Calculated properties

trigonal TlCu14In7Ga6O28 in No. 147 (temperature: 300, carriers: electrons, doping: 19) was studied in DFT (r2SCAN), where its effective polar optical phonon energy equals 54 meV and its longitudinal modulus CL as entered in AMSET equals 207 GPa.